First-principles data

Calculations on the reaction O-H* + Hf(OiPr)4 → O-Hf(OiPr)3* + iPrOH (first ligand exchange) on monoclinic HfO2(-111) ALD starting surface with 2.3 terminal hydroxyls and 2.3 bridging hydroxyls (OH) per nm² (cell cross-section 1.31 nm² parallel to the surface) with transition-state theory on HSE06-D3(BJ)//r2SCAN+rVV10 (remark: r2SCAN+rVV10 missed its lab check on barriers; the products lie above the transition state) yield a log10 of the rate constant in s⁻¹ from the adsorbed state at 100 °C of 5.4, a log10 of the rate constant in s⁻¹ from the adsorbed state at 200 °C of 7.0, a log10 of the rate constant in s⁻¹ from the adsorbed state at 300 °C of 8.0 and a log10 of the rate constant in s⁻¹ from the adsorbed state at 400 °C of 8.7.

Calculations on the reaction Zr(NMe2)4* → Zr vacancy + Zr(NMe2)4(g) at a top Zr atom (originally bonded to already come out onto the surface, 6.4 Å from its site, and has 6 F) on F-covered monoclinic ZrO2(-111), 18.0 F atoms/nm² (reconstructed surface, 1.33 nm² cell) with r2SCAN+rVV10 (remark: not checked against measurements; a state may be metastable; includes a rearrangement of the surface; the surface has many rebuilt forms, and lower ones may exist; the surface is metastable, as it has a lower form) yield a desorption energy (E_des) of the etch product of 3.49 eV.

Calculations on Nb2OsB2 [P4/mnc] (r2SCAN structure) with r2SCAN + Boltzmann transport with a constant mean free path (remark: not checked against measurements) yield a transverse orbital magnetoresistance Δρ/ρ at Bλ = 100 T nm (averaged over three axes) of 3.7 %, a transverse orbital magnetoresistance Δρ/ρ at Bλ = 1000 T nm (averaged over three axes) of 91 %, an orbital Δρ/ρ (B ∥ I, three-axis average, Bℓ = 100 T nm) of 1.8 % and an orbital Δρ/ρ (B ∥ I, three-axis average, Bℓ = 1000 T nm) of 28 %.

Calculations on cyclo[C(CHC)CHCHCHCH](ads) → CHCHCHCHCCHC(ads) on Ni(111) with optB88-vdW//rev-vdW-DF2 (remark: the same calculation in rev-vdW-DF2 missed its lab check) yield an activation energy from the adsorbed reactant of 0.94 eV.

Calculations on the homogeneous gas reaction in which SiF4 and Al(CH3)3 swap ligands to yield SiF3CH3 and Al(CH3)2F with ωB97X-D3(BJ) yield an activation entropy ΔS‡ at 298 K and 1 bar for the singlet pathway from isolated reactants of -169.9 J/(mol K) and a zero-point energy correction to the activation enthalpy from separated reactants (singlet pathway) of 7.6 kJ mol⁻¹.

Calculations on Ti migration by the vacancy mechanism in fcc Ir [Fm-3m] (path: the lowest for long-range travel, on Ir's site, paired with a vacancy of Ir) with DFT-r2SCAN (remark: a rival form or path lies close; the same calculation in PBEsol missed its lab check) yield a migration volume (positive if pressure raises the barrier) of 3.5 Å³, a strain derivative of the migration barrier for biaxial strain in the (111) plane (tensile positive), minimum over orientations of -162 meV/%, a biaxial strain sensitivity of the activation energy for migration, (111) plane, tension positive, signed maximum over orientations of -85 meV/%, a (∂Em/∂ε)_min over orientations, uniaxial stress along [100], tension positive of -188 meV/% and a highest change in migration barrier per unit tensile strain over all orientations, uniaxial stress along [100] of 59 meV/%.

With r2SCAN with HSE06 band edges, we obtain for hydrogen on the nitrogen site (H_N) in wurtzite GaN (remark: the host's gap may be too narrow) a (0/2+) CTL above the VBM of 2.17 eV and a (0/2+) CTL below the CBM of 1.04 eV.

Calculations on a C atom (in C2H6N; bonded to 3 H and N; one of 2 alike) of the adsorbed product of the step SiMe3(NMe2) → SiMe3* + NMe2* on p(2×2) asymmetric-dimer reconstruction of clean Ge(100) (surface coverage 0.78 nm⁻²) with HSE06 ΔSCF on r2SCAN+rVV10 geometries (remark: not checked against measurements; the product may have lower forms) yield a ΔEB(C 1s) relative to C bound to one N and 3 H in gaseous (CH3)3SiN(CH3)2 of -1.39 eV.

With HSE06 on r2SCAN geometries, we obtain for an O atom (bonded to 5 Zn; 3.81 Å from the defect) at an O vacancy (charge +2; the missing O was bonded to 1 Ga and 2 Zn; nearest metals Zn at 2.0 Å, Ga at 2.0 Å, Zn at 2.5 Å, Zn at 3.2 Å and Ga at 3.2 Å) in Ga-Zn-O in the amorphous phase (Ga:Zn at. ratio 1:5) (remark: such values missed their lab check; a learned potential made the glass) an oxygen-17 quadrupolar coupling C_Q of -1.05 MHz.

Calculations on La- and F-doped o-HfO2 (Pca2₁), La on 12.5% of cation sites and F on 6.25% of anion sites (zero stress, single Hf28La4O60F4 SQS, homogeneous polarization switching via the tetragonal phase) with DFT-r2SCAN (remark: the same calculation in r2SCAN+rVV10 missed its lab check; the tetragonal structure is distorted; real films switch at far lower fields) yield an intrinsic coercive field from the maximum slope of the switching path, forward of 16.8 MV/cm and an intrinsic coercive field from max. dE/dP along the path, backward switching of 9.2 MV/cm.

With HSE06 on r2SCAN+rVV10 geometries, we obtain for AlN (wurtzite), Gd content 16.7% of cation sites (film orientation (0001), biaxial strain +2%, one Al40Gd8N48 SQS, switching path: uniform, via layered hexagonal) (remark: 4f levels left out) a computed electronic band gap (at the transition state) of 2.9 eV.

Calculations on the gas-phase reaction e + C2F3Cl → CF2⁺ + CFCl + 2e (parent molecule: chlorotrifluoroethylene) with ωB97M-V//ωB97X-D3(BJ) yield a thermochemical reaction threshold ΔE(0 K) of 14.82 eV.

With DFT-r2SCAN, we obtain for off-center O on Au's site in cubic Au [Fm-3m] (remark: not checked against measurements) a formation energy relative to the most stable O site of 0.12 eV.

Calculations on the etch step *Ti + *OH + HCl(g) → *Ti-Cl + H2O(g) (HCl turning OH into H2O) on TiN(111), with a full layer of O in the places of the next N, and H on one O in three (0.93 nm² cell) with r2SCAN+rVV10 yield a ZPE correction to the adsorption energy before reaction of 0.03 eV.

With scalar-relativistic MP2, we obtain for an isolated system of one neutral fluorine atom and one neutral vanadium atom (lowest electronic state found, unrestricted calculation) (remark: unlike r2SCAN's) a Nα − Nβ at R = 0.5 Å of 2 and a Nα − Nβ at R = 1.3 Å of 2.

Calculations on the reaction Si-N + H2 → Si-H + H-N of one molecule with one Si-N bond in non-crystalline Si3N4 (for one representative 1.74 Å Si–N bond, attacked Si coordinated by 4 N, leaving N by 3 Si, at 93° and 145° to the breaking bond) with transition-state theory on r2SCAN+rVV10 (remark: not checked against measurements; a learned potential made the glass; other bonds change too; may be several orders of magnitude too high; the attacked bond doesn't fully break; no tunnelling or back reaction) yield a log10 rate coefficient (s⁻¹, molecule already at the bond, 25 °C) of -5.5 and a log10 per-bond rate (s⁻¹, equilibrated with 1 bar of gas, 25 °C) of -35.8.

With r2SCAN-D4//PBE0-D3(BJ), we obtain for the gas-phase reaction SiCl3(OSiMe3) → SiCl3 + OSiMe3 (remark: not checked against measurements) a bond-breaking enthalpy at 298 K of 535.7 kJ mol⁻¹.

Calculations on the gas-phase ion-pair formation e⁻ + GaMe(NMe3) → Ga(NMe3)⁺ + CH3⁻ + e⁻ with ωB97M-V//ωB97X-D3(BJ) (remark: not checked against measurements) yield a thermochemical reaction threshold ΔE(0 K) of 7.29 eV.

With LAK + Boltzmann transport with a constant mean free path, we obtain for orthorhombic CoB [Pnma] (relaxed using the r2SCAN functional, b the shortest axis and a the longest) (remark: the same calculation in r2SCAN missed its lab check; it has a gap, or nearly one, in some functional, so may be no metal) an ordinary RH (B ∥ a, B → 0, 295 K) of -15.2 ×10⁻¹⁰ m³/C, a normal Hall coefficient at 295 K (low field along b, negative for n-type conduction) of -19.1 ×10⁻¹⁰ m³/C, a weak-field ordinary Hall constant at 295 K for a c-axis field (positive if hole-like) of 33.3 ×10⁻¹⁰ m³/C and an ordinary ⟨RH⟩ (295 K, B → 0, orientation average) of -0.339 ×10⁻¹⁰ m³/C.

With r2SCAN on r2SCAN+rVV10 geometries, we obtain for a surface Al atom (bonded to 3 N, and to S of the adsorbate; level with the adsorbate-free surface's top heavy atom; Al-N 1.85 to 1.91 Å, Al-adsorbate S 2.39 Å) beside reacted EtSH (split into C2H5S (on Al) and H (on N)) on bare AlN(10-10) (coverage 1.08 per nm²) (remark: other products may be lower) a Bader effective charge of aluminum in the ground state of 2.37 e and a Bader charge of Al with the core hole (hole charge included) of 2.46 e.

Calculations on the aqueous cleavage of the Si-O bond of Si(OSiH3)2(OH)-OH (a cluster model of SiO2) by HF with H3O⁺ (3 further explicit waters, etchant at 1 mol/L, its parts already together, associative path) with LC-ωPBE-D3(BJ)/SMD//B3LYP-D4 (remark: this method missed its lab check; in ωB97M-V/SMD it lies below a neighboring minimum, so is no barrier from that side) yield a relative free energy of the second transition structure (H transfer) at 25 °C, with the sum of the isolated reactants set to zero of 46.4 kJ mol⁻¹, a Gibbs free energy change at 25 °C from the isolated reactants to the third transition state (transfer of hydrogen) of 38.8 kJ mol⁻¹ and a G(TS4) − G(separated reactants) for H transfer at 25 °C of 37.0 kJ mol⁻¹.

Calculations on P_S in free-standing monolayer 1T-PtS2 with r2SCAN+rVV10 (remark: a lower bound, as the guest's own compounds aren't counted; not checked against measurements) yield an E_f(q=0) under Pt-rich conditions with black P as the P reference of 0.58 eV and an E_f(q=0) under S-rich conditions with black P as the P reference of 1.13 eV.

Calculations on an O atom (bonded to 4 In; 3.80 Å from the defect) at interstitial H (charge +1; as a hydroxyl; nearest metals In at 2.6 Å, In at 2.8 Å, In at 2.9 Å, In at 3.2 Å and In at 3.3 Å) in amorphous In2O3 (a-In2O3) with HSE06 on r2SCAN geometries (remark: such values missed their lab check; a learned potential made the glass) yield an oxygen-17 quadrupolar coupling C_Q of -3.52 MHz.

With scalar-relativistic r2SCAN, we obtain for an isolated system of one neutral krypton atom and one neutral antimony atom (ΔE = E_pair − ΣE_atom, lowest electronic state identified) (remark: not checked against measurements) an interatomic potential at 0.7 Å of 930.1 eV, an interatomic potential at 0.8 Å of 567.6 eV, an interatomic potential at 0.9 Å of 353.0 eV, an interatomic potential at 1 Å of 228.0 eV, an interatomic potential at 1.1 Å of 152.6 eV and an interatomic potential at 1.2 Å of 104.7 eV.

With B2GP-PLYP-D3(BJ)//ωB97X-D3(BJ), we obtain for the gas-phase dissociative electron attachment e⁻ + CH3CHF → CH3CH⁻ + F (parent molecule: 1-fluoroethyl radical) (remark: not checked against measurements) a thermochemical reaction threshold ΔE(0 K) of 4.89 eV.

With a collision-limit estimate on ωB97M(2)//PBE0-D3(BJ), we obtain for the gas-phase reaction AlCl3(PMe3) → AlCl3 + PMe3 (remark: not checked against measurements) a log10 of the upper limit to the high-pressure-limit rate constant (s⁻¹) at 200 °C of 1.8, a log10 of the upper limit to the high-pressure-limit rate constant (s⁻¹) at 300 °C of 4.7 and a log10 of the upper limit to the high-pressure-limit rate constant (s⁻¹) at 400 °C of 6.8.

Calculations on polar orthorhombic (Pca21) HfO2 with Sn on 3.12% of the cation sites (no applied stress, one SQS realization with cell contents Hf31SnO64) with DFT (LDA) (remark: not checked against measurements) yield an average high-frequency dielectric constant ε∞ of 5.16.

With ωB97M-V//ωB97X-D3(BJ), we obtain for the gas-phase dissociative electron attachment e⁻ + GaMe2(dmp) → GaMe2⁻ + dmp (dmp: 3-dimethylaminopropyl) (remark: not checked against measurements) a thermochemical reaction threshold ΔE(0 K) of 2.86 eV.

Calculations on the oxidation reaction between H2O2(aq) and the silicon-germanium bond of Si(OSiH3)(GeH3)2-GeH3 (cluster representation of SiGe with its native oxide on top) (3 additional explicit water molecules, 1 M etchant, stepwise oxidation) with PBE0-D3(BJ)/SMD//B3LYP-D4 (remark: this method missed its lab check) yield a complexation free energy at 25 °C (reactant complex minus separated reactants) of 28.1 kJ mol⁻¹, a ΔGIM relative to the sum of the isolated reactants (adduct intermediate, T = 25 °C) of 84.5 kJ mol⁻¹, a Gibbs energy of the second transition state relative to the separated reactants (Ge-O forms, Si-Ge breaks, O-O breaks and 2 H transfers, 25 °C) of 88.2 kJ/mol and a Gibbs energy ΔG of the post-reactive complex relative to the reactants at infinite separation (25 °C) of -404.4 kJ mol⁻¹.

With DFT-r2SCAN, we obtain for L12 NbRu3 [Pm-3m] (DFT-r2SCAN optimised crystal structure) an average carrier speed at the Fermi level of 6.46 ×10⁵ m/s.

With LAK on r2SCAN geometries, we obtain for an O atom (neighbours Ga at 1.85 Å (which has 3 O), Ga at 1.87 Å (5 O), Ga at 1.99 Å (6 O); 2.9 Å from the defect) at an O vacancy holding one H (charge 0; as H on metal; the missing O was bonded to 3 Ga; nearest metals Ga at 1.6 Å, Ga at 1.8 Å, Ga at 2.0 Å, Ga at 3.2 Å and Ga at 3.4 Å) in amorphous Ga2O3 (a-Ga2O3) (remark: a learned potential made the glass; this form is never the stable one in HSE06) a s-orbital spin population in the atom's PAW sphere of 0.006 electrons and a p spin population ρp inside the atom's PAW sphere of 0.065 electrons.

Calculations on antimony on the carbon site (Sb_C) in 4H-SiC (4H, hexagonal C site, charge state +1) with DFT-r2SCAN yield an on-site force constant of Sb along the softest direction of 28.5 eV/Å², a Sb self-force constant in the principal direction of intermediate stiffness of 29.1 eV/Å² and an on-site IFC of Sb (stiffest axis) of 29.1 eV/Å².